| Crystal | Symmetry | Case | Method | Remark | Highest zone-center phonon frequency [cm-1] |
|---|---|---|---|---|---|
| IrAl₇ | Cmmm, no. 65 | - | hybrid DFT (HSE06) | without LO-TO splitting | 390 |
| CaMgPt2Al | I-4m2 | - | SevenNet-0 (machine-learned potential) | without LO-TO splitting | 303 |
| La₄Pt₄SbP₃ | Imm2, no. 44 | at the lattice parameters of La₄Pt₄SbAs₃ | DFT (PBEsol) | without LO-TO splitting | 323 |
| La₂NiTe | R3̄m, no. 166 | at the lattice parameters of La₂PtTe | HSE03 | without LO-TO splitting | 133 |
| hexagonal cadmium selenide | - | - | DFT (PBEsol) | without LO-TO splitting | 185 |
| NiPdZn₂As₂ | P4̄m2, no. 115 | ε_[100] = -0.75%, uniaxial | DFT (r2SCAN) | without LO-TO splitting | 234 |
| CdZn₃Se₄ | R3m, no. 160 | biaxial ε∥ = -1.2%, (112̄0) plane | DFT (PBEsol) | without LO-TO splitting | 239 |
| TaNb | Fd3̄m, no. 227 | - | AM05 | without LO-TO splitting | 210 |
| AuAl | P2₁3, no. 198 | - | EAM (force field) | without LO-TO splitting | 251 |
| KNaBa2Br6 | R3 | - | DFT (PBEsol) | without LO-TO splitting | 135 |
| Sb2Se2Te | R-3m | +4.5% shear strain between [11-20] and [0001] | rVV10 | without LO-TO splitting | 179 |
| calcium indate | Fd3̄m, no. 227 | biaxial ε∥ = -3.6%, (001) plane | DFT (PBEsol) | without LO-TO splitting | 594 |
| Sr₂PdLiN | P4/mmm, no. 123 | - | DFT (PBEsol) | without LO-TO splitting | 598 |
| NaYIn₂Cl₆ | R3, no. 146 | - | DFT (PBEsol) | without LO-TO splitting | 269 |
| MgYNi2Si2 | P-3m1 | - | PET-OMat-S (machine-learned potential) | without LO-TO splitting | 353 |
| CrB-type ZrPd | - | - | PET-OMAD-S (machine-learned potential) | without LO-TO splitting | 185 |